Computed values

| Formula | System | Functional | Remark | Peak energy of the proposed reaction pathway with respect to the adsorbed reactant [eV] |
|---|---|---|---|---|
| SiH2I2* → SiH2I* + I* on Cl-precovered, Si-terminated tetragonal WSi2(112) (8.0 Cl/nm²) | 1.24 nm² of surface per periodic cell | r2SCAN+rVV10//rev-vdW-DF2 | the same calculation in rev-vdW-DF2 missed its lab check on clean surfaces' barriers; the surface itself rearranges; the layer rearranges into a lower form than its reference; the layer has a lower arrangement that the search missed; counts from the reactant's rearranged layer; the top may be too high, as its layer is in a higher form than the reactant's; may include a further rebuilding of the surface; no saddle, and the path may rise further | 2.80 |